PtPdFe₂Te₈ in C2/m, no. 12, +2% biaxial strain parallel to (001) by DFT (PBEsol) → volume 23.8 Å³ per atom
CoVGe in P4/nmm, no. 129 by WC (remark: without LO-TO splitting) → highest zone-center phonon 361 cm⁻¹
PbCoMgLi in F4̄3m, no. 216 by MACE-MPA-0 (machine-learned potential) → volume 16.7 Å³ per atom
Ag3Cu3Sn2 in R3m, at 1.5 GPa by DFT (PBEsol) → density of states within about 0.2 eV of the Fermi level 0.218 states/eV per atom